crystal & space group & case & theory & result \\
\hline
ordered MnSn$_{0.5}$Ge$_{0.5}$ & No. 107 & biaxially strained by +3% in the (001) plane, cell otherwise fixed & r2SCAN meta-GGA & DOS near E$_{F}$ (about ±0.2 eV) 0.788 states/eV per atom; ⟨v$_{F}$⟩ 1.308 10⁵ m/s; strain energy E$_{s}$ 26.93 meV atom⁻¹; average in-plane stress (σ$_{xx}$ + σ$_{yy}$)/2 (tensile > 0) 8.827 GPa \\
AgO$_{2}$Tl & No. 166 & - & r2SCAN meta-GGA & DOS near E$_{F}$ (about ±0.2 eV) 0.227 states/eV per atom; ⟨v$_{F}$⟩ 2.094 10⁵ m/s; Hill shear modulus 18.98 GPa; Hill Young's modulus E$_{H}$ 53.69 GPa; elastic constant C$_{11}$ 128.6 GPa; elastic constant C$_{12}$ 72.56 GPa \\
AgBi$_{2}$In$_{2}$La & No. 164 & - & vdW-DF-C09 & DOS near E$_{F}$ (about ±0.2 eV) 0.581 states/eV per atom \\
AgLaNZr & No. 63 & (100) biaxial strain, ε = -2% & r2SCAN meta-GGA & DOS near E$_{F}$ (about ±0.2 eV) 0.580 states/eV per atom; strain energy E$_{s}$ 10.99 meV atom⁻¹; average in-plane stress (σ$_{xx}$ + σ$_{yy}$)/2 (tensile > 0) -4.339 GPa \\
MgTaCo2 & Fm-3m & on the lattice of MgTaIr2 & DFT (PBEsol) & DOS near E$_{F}$ (about ±0.2 eV) 0.500 states/eV per atom; ⟨v$_{F}$⟩ 3.521 10⁵ m/s; spin polarization near the Fermi level 75.46 %; maximum site-projected spin moment 0.682 μ_B \\
Hf$_{4}$Ru$_{5}$Zn & No. 123 & - & vdW-DF3-opt1 & DOS near E$_{F}$ (about ±0.2 eV) 0.344 states/eV per atom \\
C$_{2}$FeY & No. 9 & - & DFT-LDA & DOS near E$_{F}$ (about ±0.2 eV) 0.520 states/eV per atom \\
Sc3AlO & Pm-3m & +3% biaxial strain in the (111) plane & r2SCAN meta-GGA & DOS near E$_{F}$ (about ±0.2 eV) 0.722 states/eV per atom; strain energy E$_{s}$ 20.28 meV atom⁻¹; average in-plane stress (σ$_{xx}$ + σ$_{yy}$)/2 (tensile > 0) 6.235 GPa \\
rock-salt ScP & Fm-3m & - & WC+SOC & DOS near E$_{F}$ (about ±0.2 eV) 0.132 states/eV per atom \\
Ce$_{4}$CuIn$_{2}$Pt$_{3}$ & No. 38 & - & HSE06 hybrid DFT & DOS near E$_{F}$ (about ±0.2 eV) 0.816 states/eV per atom \\
2H-S$_{2}$V & No. 194 & - & r2SCAN meta-GGA & DOS near E$_{F}$ (about ±0.2 eV) 0.089 states/eV per atom; spin polarization near the Fermi level -43.25 %; maximum site-projected spin moment 1.007 μ_B \\
MoSi$_{3}$Ti$_{4}$ & No. 65 & - & rMS-RPBEl & DOS near E$_{F}$ (about ±0.2 eV) 0.843 states/eV per atom \\
As$_{3}$FeLa$_{2}$Rh$_{4}$ & No. 115 & - & DFT (PBEsol) & DOS near E$_{F}$ (about ±0.2 eV) 0.576 states/eV per atom; spin polarization near the Fermi level -8.57 %; Hill shear modulus 61.47 GPa; Hill Young's modulus E$_{H}$ 162.7 GPa; elastic constant C$_{11}$ 226.2 GPa; elastic constant C$_{12}$ 99.02 GPa \\
Mg6SnAl & P4/mmm & - & vdW-DF2 & DOS near E$_{F}$ (about ±0.2 eV) 0.437 states/eV per atom \\
BNi$_{2}$ & No. 140 & - & SCAN & DOS near E$_{F}$ (about ±0.2 eV) 0.577 states/eV per atom \\
CuHf$_{6}$Mo & No. 47 & with the lattice vectors of Ti$_{6}$MoCu & rev-vdW-DF2 & DOS near E$_{F}$ (about ±0.2 eV) 0.840 states/eV per atom \\
Ba$_{2}$CuO$_{6}$W & No. 139 & - & DFT (PBEsol) & DOS near E$_{F}$ (about ±0.2 eV) 0.139 states/eV per atom; spin polarization near the Fermi level -16.69 %; maximum site-projected spin moment 0.549 μ_B \\
rock-salt SeZn & - & - & r2SCAN meta-GGA & DOS near E$_{F}$ (about ±0.2 eV) 0.258 states/eV per atom; ⟨v$_{F}$⟩ 4.334 10⁵ m/s \\
hexagonal Pd2Ge & P-62m & - & DFT-LDA & DOS near E$_{F}$ (about ±0.2 eV) 0.232 states/eV per atom \\
Cr$_{2}$Ta$_{3}$ & No. 139 & - & DFT (PBEsol) & DOS near E$_{F}$ (about ±0.2 eV) 1.124 states/eV per atom \\
CoCu$_{4}$Ni$_{3}$ & No. 35 & - & HISS & DOS near E$_{F}$ (about ±0.2 eV) 0.257 states/eV per atom; spin polarization near the Fermi level -13.06 %; maximum site-projected spin moment 2.061 μ_B \\
FeNi$_{6}$W & No. 123 & - & DFT (PBEsol) & DOS near E$_{F}$ (about ±0.2 eV) 1.219 states/eV per atom; spin polarization near the Fermi level -39.65 %; maximum site-projected spin moment 2.941 μ_B \\
Ag$_{5}$Pd$_{3}$ & No. 38 & with the lattice vectors of Ag$_{5}$Cu$_{3}$ & r2SCAN meta-GGA & DOS near E$_{F}$ (about ±0.2 eV) 0.349 states/eV per atom \\
AlCuPt & No. 74 & P = 5 GPa & rev-vdW-DF2 & DOS near E$_{F}$ (about ±0.2 eV) 0.373 states/eV per atom \\
TaSe2 & Fmm2 & -1% biaxial strain in the (010) plane & DFT-LDA & DOS near E$_{F}$ (about ±0.2 eV) 0.815 states/eV per atom; ⟨v$_{F}$⟩ 2.632 10⁵ m/s \\
Cr3Ir & Pm-3n & -1.5% biaxial strain in the (001) plane & DFT-LDA & DOS near E$_{F}$ (about ±0.2 eV) 1.457 states/eV per atom \\
PtTa$_{3}$ & No. 65 & P = 8 GPa & r2SCAN+rVV10 & DOS near E$_{F}$ (about ±0.2 eV) 0.892 states/eV per atom; ⟨v$_{F}$⟩ 4.207 10⁵ m/s \\
Rh3Zn & Imm2 & +0.75% biaxial strain in the (100) plane & v2-sregTM & DOS near E$_{F}$ (about ±0.2 eV) 0.733 states/eV per atom; ⟨v$_{F}$⟩ 4.039 10⁵ m/s \\
Hf5ZrGa2O2 & Amm2 & - & r2SCAN meta-GGA & DOS near E$_{F}$ (about ±0.2 eV) 0.457 states/eV per atom \\
HfMo$_{5}$ & No. 65 & - & HISS & DOS near E$_{F}$ (about ±0.2 eV) 0.370 states/eV per atom \\
Ba$_{2}$IrO$_{4}$ & No. 139 & - & MN15-L & DOS near E$_{F}$ (about ±0.2 eV) 0.498 states/eV per atom \\
BiCuIn$_{2}$ & No. 160 & P = 6 GPa & DFT (PBEsol) & DOS near E$_{F}$ (about ±0.2 eV) 0.407 states/eV per atom; ⟨v$_{F}$⟩ 9.612 10⁵ m/s \\